At the B3LYP-D4/C-PCM with no outer waters level, PbCl2(OH)⁻ (aq) (trigonal pyramidal, S = 0) shows a O-H bond length of the most positive H of 0.970 Å, a zero-point energy of 33.0 kJ/mol and a coordination number of Pb of 3.
According to ωB97M-V//ωB97X-D3(BJ), the WH2 + O⁺ + 2e⁻ channel in the electron ionization of gas-phase W(O)H2 (remark: not checked against measurements) has a thermochemical threshold energy at 0 K of 21.33 eV.
At the CCSD(T)//ωB97X-D3(BJ) level, gaseous AlHCl (name: chlorohydridoaluminium) (remark: not checked against measurements) shows a vertical ionization energy of 8.27 eV, a vertical electron affinity of 1.22 eV, an adiabatic electron affinity of 1.62 eV and an anion vertical detachment energy of 1.99 eV.
According to DD-RSH-CAM, Si on Dy's site in Dy2O3 (space group Ia-3) (on the 24d site with 6 O neighbours at a mean 2.28 Å) (remark: this method missed its lab check on levels) has an emission width at 300 K (hole capture at charge 0) of 0.61 eV.
At the r²SCAN-D4//ωB97X-D3(BJ) level, gaseous 1,3-C4F6 (name: hexafluoro-1,3-butadiene) (remark: this method's mean absolute error is over its lab check's limit) shows a vertical ionization energy of 9.49 eV and an adiabatic electron affinity of 0.59 eV.
According to r²SCAN+rVV10, polar orthorhombic (Pca21) HfO2 (pinned to the (001) surface mesh of the polar phase at +1% biaxial strain, own lowest-energy film orientation) (remark: not checked against measurements) has a shortest edge of the pseudocubic cell of 4.991 Å, a middle edge of the pseudocubic cell of 5.069 Å and a longest edge of the pseudocubic cell of 5.283 Å.
According to rev-vdW-DF2, the H-transfer step from adsorbed CH3CH to the Ru(0001) surface, CH3CH* → CH2CH* + H* (remark: not checked against measurements) has a reaction energy (each species adsorbed separately) of -0.31 eV.
According to HSE06 (partly with r²SCAN force constants) + T-matrix and Boltzmann transport, the point defect Re_Al in α-Al2O3 (space group R-3c) (defect density 1e20 cm-3, +1 charge state, 3 unpaired spins, electron-phonon scattering not included) (remark: the same calculation in r2SCAN missed its lab check on dopants that give free carriers; the defect's scattering is probably a little low; leaves out scattering by the defect's spin or reorientation) has a mean phonon-defect scattering rate from the force-constant change alone (2 THz) of 0.33 ns⁻¹, a mean phonon-defect scattering rate from the force-constant change alone (3 THz) of 1.8 ns⁻¹, a mean phonon-defect scattering rate from the force-constant change alone (4 THz) of 5.7 ns⁻¹, a mean phonon-defect scattering rate from the force-constant change alone (6 THz) of 26 ns⁻¹, a mean phonon-defect scattering rate from the force-constant change alone (8 THz) of 49 ns⁻¹ and a mean phonon-defect scattering rate from the force-constant change alone (12 THz) of 110 ns⁻¹.
At the harmonic transition-state theory on RPBE//rev-vdW-DF2 level, the H-transfer step from adsorbed CHNH2 to the Mo(110) surface, CHNH2* → CNH2* + H* shows a log10 of the forward rate constant in s⁻¹ (200 °C) of 10.5, a log10 of the forward rate constant in s⁻¹ (300 °C) of 10.9, a log10 of the forward rate constant in s⁻¹ (400 °C) of 11.3 and a log10 of the backward rate constant in s⁻¹ (300 °C, per site at unit coverages) of 5.4.
According to ωB97X-D3(BJ), gaseous ZrF3(OH) (name: trifluoro(hydroxo)zirconium) has a zero-point energy of 0.503 eV, a lowest harmonic wavenumber of 163 cm-1 and a highest harmonic wavenumber of 4009 cm-1.
At the RPBE on r²SCAN+rVV10 geometries level, a short-circuited RuAl(110)/Hf0.5Zr0.5O2(001)/RuAl(110) capacitor with a ferroelectric Pca2_1 film (ferroelectric: ordered alloy, 8 cation layers, single domain, electrodes: CsCl-type RuAl strained to the ferroelectric, interfaces: abrupt, polarization reference: cubic fluorite) (remark: the same calculation in HSE06 missed its lab check) shows an electron barrier (interface that the polarization points away from) of 1.51 eV, an electron barrier (interface that the polarization points toward) of 1.40 eV, a hole barrier (interface that the polarization points away from) of 2.65 eV and a hole barrier (interface that the polarization points toward) of 2.76 eV.
At the optB86b-vdW on r²SCAN geometries level, the point defect Co_W in W2C (space group P-31m) (rich limits from the elemental reference phases or the onset of spontaneous vacancy formation, neglecting secondary compound phases) (remark: not checked against measurements) shows a solution energy (W-rich, Co from bulk Co) of 0.68 eV and a solution energy (C-rich, Co from bulk Co) of 0.61 eV.
At the transition-state theory on RPBE//r²SCAN+rVV10 level, the etch step (*Si)2SiCl2 + F2(g) → (*Si)SiCl2F + *SiF (F2 breaking the Si-Si back bond; once the site has reacted with 1 Cl2) on Si(111) with every top Si atom bearing a single Cl (1.15 nm² supercell) (remark: r2SCAN+rVV10 missed its lab check on barriers; a lower path may exist; a structure isn't fully relaxed; an adsorbed atom starts beneath the surface; includes the strain of a crowded layer) shows a log10 of the rate of crossing the barrier in s⁻¹ (from the gas at 1 Torr, per free site, 25 °C) of -10.6, a log10 of the rate of crossing the barrier in s⁻¹ (from the gas at 1 Torr, per free site, 250 °C) of -4.5 and a log10 of the rate of crossing the barrier in s⁻¹ (from the gas at 1 Torr, per free site, 600 °C) of -1.1.
At the optB88-vdW//rev-vdW-DF2 level, (CH3)2NNH2/β-Mo2N(001) (mixed Mo/N termination) (remark: the same calculation in rev-vdW-DF2 missed its lab check) shows an adsorption energy (negative if bound) of -1.90 eV and a formation energy (against CH4(g), NH3(g) and H2(g)) of 1.48 eV.
According to r²SCAN with spin–orbit coupling + Boltzmann transport with a constant mean free path, Li2PdSb (space group F-43m) (r2SCAN structure) (remark: the same calculation in r2SCAN missed its lab check) has an ordinary weak-field Hall coefficient at 295 K (negative if electron-like) of 2.65 ×10⁻¹⁰ m³/C.
At the PBE0-D3(BJ) level, gaseous FeF (remark: a ground state's spin is unsure) shows a dipole moment of 2.17 D, a HOMO energy of -5.96 eV, a calculated HOMO-LUMO gap of 2.97 eV, a zero-point energy of 3.9 kJ/mol, a standard entropy at 298 K of 241 J/(mol K) and a harmonic wavenumber of the strongest infrared band of 658 cm-1.
At the ωB97M-V//ωB97X-D3(BJ) level, the gas-phase dissociative ionization e⁻ + InFBr2 → InFBr⁺ + Br + 2 e⁻ (remark: not checked against measurements) shows a thermochemical threshold energy at 0 K of 11.39 eV.
At the HSE level, tetragonal (P42/nmc) ZrO2 with Y on 12.5% of the cation sites and W on 6.25% of the cation sites (stress-free, one quasi-random Zr26Y4W2O64 cell) (remark: not checked against measurements; the tetragonal cell is distorted, and is tetragonal only on average) shows a calculated band gap (counting any defect levels) of 4.60 eV.
At the transition-state theory on RPBE with r²SCAN+rVV10's prefactor level, a single Ru adatom on Cu(100) with Au in a quarter of its top layer (remark: not checked against measurements; the adatom is metastable, as it's lower once it enters or rearranges the surface; the added element's arrangement is assumed) shows a rate per path of hopping in the easiest direction (25 °C) of 46 s⁻¹, a rate per path of hopping in the easiest direction (100 °C) of 7400 s⁻¹, a rate per path of hopping in the easiest direction (250 °C) of 2.4e+06 s⁻¹ and a rate per path of hopping in the easiest direction (400 °C) of 6.1e+07 s⁻¹.
At the r²SCAN+rVV10 level, a regular Al-O bond near the interface of Al2O3 on GaN(0001) (1.6 Å into the amorphous Al2O3 from interface 1, the Ga face, (0001), of GaN against Al2O3, total charge 0, reaction: among the atoms of Al-O + H2, a step that breaks Ga-O, O-Al and H-H and forms Ga-H and O-H) (remark: one path at one site in one model; a more direct path may be much lower; not checked against measurements) shows an energy of the transition state relative to the neutral site alone and H2 in the gas of 1.63 eV.
According to CCSD(T)//ωB97X-D3(BJ), the gas-phase dissociative ionization e⁻ + GaHBr → GaH + Br⁺ + 2 e⁻ (remark: not checked against measurements) has a thermochemical threshold energy at 0 K of 13.94 eV.
According to RPBE + harmonic transition-state theory on rescaled r²SCAN geometries and vibrations, interstitial C (C_i) diffusion in Nb (space group Im-3m) (remark: the same calculation in r2SCAN missed its lab check on diffusivities) has a log10 of the diffusivity in m²/s (100 °C) of -24.6, a log10 of the diffusivity in m²/s (400 °C) of -16.6, a log10 of the diffusivity in m²/s (800 °C) of -12.8, an activation energy of diffusion (Arrhenius slope at 400 °C) of 1.34 eV and a log10 of the diffusion prefactor D0 in m²/s (400 °C) of -6.6.
At the r²SCAN+rVV10 level, the etch step (*O)Si(CH3)3 + H2O(g) → *OH + Si(CH3)3(OH)(g) (H2O breaking the last Si-O back bond) on α-cristobalite SiO2(101) surface with 4.9 single silanols/nm² (cell area 1.63 nm²) (remark: this method missed its lab check on barriers) shows an activation barrier (from the adsorbed state) of 1.70 eV, a transition-state energy (relative to the separated reactants) of 1.00 eV and a reverse barrier (from the adsorbed products) of 1.53 eV.
At the harmonic transition-state theory on r²SCAN+rVV10//rev-vdW-DF2 level, the reaction Al(C2H5)3Br* → Al(C2H5)3* + Br* on Al-terminated γ-TiAl(110) (remark: the same calculation in rev-vdW-DF2 missed its lab check on barriers; the slab's lower magnetic state isn't used) shows a log10 of the forward rate constant in s⁻¹ (200 °C) of 7.5, a log10 of the forward rate constant in s⁻¹ (300 °C) of 8.5, a log10 of the forward rate constant in s⁻¹ (400 °C) of 9.2 and a log10 of the backward rate constant in s⁻¹ (300 °C, per site at unit coverages) of 7.4.